DFT results

| formula | symmetry | case | method | remark | result |
|---|---|---|---|---|---|
| intermetallic ZrMoZn4 | F-43m | neutral Zn-on-Zr antisite, calculated in a cell of 24 atoms | DFT (r2SCAN) | - | average DOS within approximately ±0.4 eV of the Fermi level 0.650 states/eV per atom |
| molybdenum monoboride | C2/c | Au dopant on a Mo site, 1-in-14 replacement | hybrid DFT (HSE06) | - | average DOS within approximately ±0.4 eV of the Fermi level 0.325 states/eV per atom |
| intermetallic TiTaMo2 | P4/mmm | - | DFT (PBEsol) | - | average DOS within approximately ±0.4 eV of the Fermi level 1.165 states/eV per atom |
| Lu4Ru7Ge6 | Im-3m | neutral Ru vacancy (4-fold site), 34-atom cell | DFT (r2SCAN) | - | average DOS within approximately ±0.4 eV of the Fermi level 0.713 states/eV per atom |
| As2 C2 Nb3 Ti1 | P3m1 | - | DFT (PBEsol) | - | average DOS within approximately ±0.4 eV of the Fermi level 0.311 states/eV per atom |
| Mo3 Se4 Ta1 Te4 | P1 | - | hybrid DFT (HSE06) | - | average DOS within approximately ±0.4 eV of the Fermi level 0.264 states/eV per atom |
| titanium molybdenum gallium carbide TiMo2GaC2 | P63/mmc | - | DFT (PBEsol) | - | average DOS within approximately ±0.4 eV of the Fermi level 0.432 states/eV per atom |
| cubic Laves phase TaCo2 | - | Ru dopant on a Co site, 1-in-16 replacement | hybrid DFT (HSE06) | doubtful: the cells may be in different spin or electronic states, so their differences needn't come from the stated change | average DOS within approximately ±0.4 eV of the Fermi level 0.470 states/eV per atom; spin polarization near the Fermi level 23.97 %; total magnetization of the cell 34.68 μ_B; maximum site-projected spin moment 2.264 μ_B |
| Mo3 Nb1 S7 Se1 | Cm | neutral S monovacancy (site 2 of 7), calculated in a cell of 24 atoms | BEEF-vdW | - | average DOS within approximately ±0.4 eV of the Fermi level 0.370 states/eV per atom |
| intermetallic Ag13In3 | Amm2 | - | hybrid DFT (HSE06) | doubtful | average DOS within approximately ±0.4 eV of the Fermi level 0.228 states/eV per atom |
| intermetallic HfPt6Ag | P4/mmm | neutral Pt monovacancy (next to 4 Ag and 8 Pt), calculated in a cell of 32 atoms | r²SCAN+SOC | - | average DOS within approximately ±0.4 eV of the Fermi level 0.765 states/eV per atom |
| Heusler Co2MnGa | Fm-3m | Fe substituting for Co, 1 in 16 | DFT (r2SCAN) | - | average DOS within approximately ±0.4 eV of the Fermi level 0.714 states/eV per atom; spin polarization near the Fermi level -0.23 %; total magnetization of the cell 39.65 μ_B; maximum site-projected spin moment 3.099 μ_B |